compound  space group  case  theory  remark  result
MnAlSi  I4mm, tetragonal  -  GGA-PBEsol  doubtful  hole effective mass (harmonic mean over directions) 1.084 m_e
TaNi4Ga(100) slab  C2/m, monoclinic  6.4 Å film  HSE06  -  electron work function 4.71 eV